Computed values

At the r²SCAN level, a-SiO₂/largely crystalline HfO₂ with a dipole layer of mixed oxide, 75% Gd plus 25% B (remark: a learned potential made the glass) shows a threshold voltage shift of -0.361 V, an added thickness of 2.527 Å and a ΔE per cation vs. crystalline oxide of -0.140 eV.
According to r²SCAN, a-SiO₂/largely crystalline HfO₂ with a dipole layer of mixed oxide, 50% Ga plus 50% Ta (remark: a learned potential made the glass) has a threshold voltage shift of 0.022 V, an added thickness of 2.695 Å and a ΔE per cation vs. crystalline oxide of 0.229 eV.
According to r²SCAN, a-SiO₂/largely crystalline HfO₂ with a dipole layer of mixed oxide, 75% Nb plus 25% Ba (remark: a learned potential made the glass) has a threshold voltage shift of -0.672 V, an added thickness of 3.304 Å and a ΔE per cation vs. crystalline oxide of -0.639 eV.
At the r²SCAN level, amorphous SiO2/largely crystalline HfO2 with an oxide layer of 75% V and 25% Sr (remark: a learned potential made the glass) shows a threshold voltage shift of -0.378 V, an added thickness of 3.383 Å and a ΔE per cation vs. crystalline oxide of -0.703 eV.
According to r²SCAN, a-SiO₂/largely crystalline HfO₂ with a dipole layer of mixed oxide, 75% Dy plus 25% Ba (remark: a learned potential made the glass) has a threshold voltage shift of -0.667 V, an added thickness of 2.691 Å and a ΔE per cation vs. crystalline oxide of -0.510 eV.
According to r²SCAN, SiO₂(amorphous)/HfO₂(largely crystalline) with a layer of TaO_x (remark: a learned potential made the glass) has a threshold voltage shift of -0.119 V, an added thickness of 3.309 Å and a ΔE per cation vs. crystalline oxide of 0.171 eV.
At the r²SCAN level, a-SiO₂/largely crystalline HfO₂ with a dipole layer of mixed oxide, 75% Ga plus 25% Ti (remark: a learned potential made the glass) shows a threshold voltage shift of 0.077 V, an added thickness of 2.183 Å and a ΔE per cation vs. crystalline oxide of 0.301 eV.
At the r²SCAN level, a-SiO₂/largely crystalline HfO₂ with a dipole layer of mixed oxide, 75% Ac plus 25% Pm (remark: a learned potential made the glass) shows a threshold voltage shift of -0.536 V, an added thickness of 3.201 Å and a ΔE per cation vs. crystalline oxide of -0.567 eV.
According to r²SCAN, amorphous SiO2/largely crystalline HfO2 with an oxide layer of 50% Dy and 50% Sm (remark: a learned potential made the glass) has a threshold voltage shift of -0.524 V, an added thickness of 2.693 Å and a ΔE per cation vs. crystalline oxide of -0.131 eV.
According to r²SCAN, amorphous SiO2/largely crystalline HfO2 with an oxide layer of 75% Dy and 25% Sc (remark: a learned potential made the glass) has a threshold voltage shift of -0.432 V, an added thickness of 2.452 Å and a ΔE per cation vs. crystalline oxide of 0.030 eV.
At the r²SCAN level, a-SiO₂/largely crystalline HfO₂ with a dipole layer of mixed oxide, 50% Ag plus 50% V (remark: a learned potential made the glass) shows a threshold voltage shift of -0.588 V, an added thickness of 2.763 Å and a ΔE per cation vs. crystalline oxide of -0.265 eV.
At the r²SCAN level, a-SiO₂/largely crystalline HfO₂ with a dipole layer of mixed oxide, 50% Ca plus 50% Zr (remark: a learned potential made the glass) shows a threshold voltage shift of -0.482 V, an added thickness of 2.334 Å and a ΔE per cation vs. crystalline oxide of -0.205 eV.
According to r²SCAN, a-SiO₂/largely crystalline HfO₂ with a dipole layer of mixed oxide, 50% Gd plus 50% Y (remark: a learned potential made the glass) has a threshold voltage shift of -0.500 V, an added thickness of 2.609 Å and a ΔE per cation vs. crystalline oxide of -0.080 eV.
At the r²SCAN level, amorphous SiO2/largely crystalline HfO2 with an oxide layer of 50% Ac and 50% Sn (remark: a learned potential made the glass) shows a threshold voltage shift of -0.503 V, an added thickness of 3.063 Å and a ΔE per cation vs. crystalline oxide of -0.007 eV.
According to r²SCAN, a-SiO₂/largely crystalline HfO₂ with a dipole layer of mixed oxide, 75% V plus 25% Dy (remark: a learned potential made the glass) has a threshold voltage shift of -0.246 V, an added thickness of 3.380 Å and a ΔE per cation vs. crystalline oxide of -0.294 eV.
According to r²SCAN, a-SiO₂/largely crystalline HfO₂ with a dipole layer of mixed oxide, 75% Sm plus 25% Ta (remark: a learned potential made the glass) has a threshold voltage shift of -0.351 V, an added thickness of 2.965 Å and a ΔE per cation vs. crystalline oxide of -0.182 eV.